First-principles data

crystal; case; functional; remark; result
Si0.5Ge0.5(100)(2×1) with two H per dimer (one on each atom); "etch step (*Ge)(*Si)SiF2 + HF(g) + H2O(g) → (*Ge)SiF3 + *SiH + H2O(g) (HF breaking the Si-Si back bond, with H2O as the proton's relay; once the site has reacted with 1 HF), Si site (starting bonds F 1.60, F 1.61, Si 2.35, Ge 2.39 Å) whose 2.35 Å bond is broken, cell area 1.22 nm²"; RPBE//r2SCAN+rVV10; "r2SCAN+rVV10 missed its lab check on barriers; a lower path may exist; one random arrangement of the alloy"; "E_act (adsorbed reactants → TS) 1.42 eV; transition-state energy minus the sum of the isolated reactant energies 1.28 eV; reverse barrier from the adsorbed products 1.85 eV"
reaction TiCpCl3(g) + 7 SiH3Cl(g) → TiSi2(s) + CpH(g) + 5 SiCl2(g) + 10 H2(g); -; r2SCAN+rVV10//rev-vdW-DF2; this method missed its lab check, putting depositions too far uphill; "electronic contribution to the reaction energy 9.12 eV; free energy change of the reaction at 200 °C, 1 bar of each gas 3.87 eV; free energy change of the reaction at 300 °C, 1 bar of each gas 2.89 eV; free energy change of the reaction at 400 °C, 1 bar of each gas 1.91 eV"